First-principles data

Formula & Case & Method & Remark & Binding energy (positive if bound) relative to a free SH radical (charge 0 before and after) [eV] & Binding energy (positive if bound) relative to a free SH radical (Fermi level at the VBM of Si0.75Ge0.25) [eV] & Binding energy (positive if bound) relative to a free SH radical (Fermi level at mid-gap of Si0.75Ge0.25) [eV] & Binding energy (positive if bound) relative to a free SH radical (Fermi level at the CBM of Si0.75Ge0.25) [eV] \\
\hline
a Si dangling bond (backed by two Si and one Ge) with added SH near the interface of HfO2/SiO2 on Si0.75Ge0.25(001) strained to Si & 0.5 Å into the Si0.75Ge0.25 from interface 1, the upper (001) face of Si0.75Ge0.25 against SiO2 & HSE & one site in one model; the site was built around H, so may be tight; a lower structure may be missing; its depth differs with its charge; not checked against measurements & 3.19 & 3.19 & 3.19 & 2.84 \\